Simulation summary

At the ωB97M-V/SMD//B3LYP-D4 level, Si-O bond breaking by H3PO4(aq) plus H3O⁺(aq) in SiO2 modeled as a Si(OSiH3)(OH)2-OSiH3 cluster (3 further explicit waters, etchant at 1 mol/L, its parts already together, associative path) (remark: this method missed its lab check) shows a G(reactant complex) − G(separated reactants) at 25 °C of 29.0 kJ mol⁻¹, a G_rel of the 1st TS (forming Si–O bond, 25 °C, zero at separated reactants) of 68.2 kJ mol⁻¹, a Gibbs free energy at 25 °C of adduct intermediate Int1 referenced to the infinitely separated reactants of 61.5 kJ mol⁻¹, a relative free energy of the second transition structure (H transfer) at 25 °C, with the sum of the isolated reactants set to zero of 73.2 kJ mol⁻¹, a ΔG(separated reactants → adduct Int2) at 25 °C of 72.7 kJ mol⁻¹ and a ΔGPC relative to isolated reactants (T = 25 °C) of 44.2 kJ mol⁻¹.
According to PBEsol on HSE06 geometries, a defect pair of calcium incorporated on the hafnium sublattice and tantalum incorporated on the hafnium sublattice in monoclinic hafnium(IV) oxide (charge 0, spin 1/2, about C1 symmetry, nucleus: Hf with 7 O at 2.04 to 2.26 Å, 3.98 Å from the atom with the most spin) (remark: this charge is never the stable one; the isotropic part lacks core polarization) has an isotropic hyperfine coupling constant of ¹⁷⁷Hf of 2.96 MHz and an axial part (A∥ − A_iso)/2 of the ¹⁷⁷Hf hyperfine tensor of 3.83 MHz.